Computed values

Calculations on the (111) surface plane of Ti$_{6}$Ga$_{2}$C (Fm-3m) (14.0 Å film) with r2SCAN (remark: doubtful) yield a work function φ of 4.16 eV.

With r²SCAN+SOC, we obtain for the (10-11) surface plane of Mg$_{4}$YCu$_{2}$ (R-3m) (12.2 Å film) a work function φ of 3.70 eV.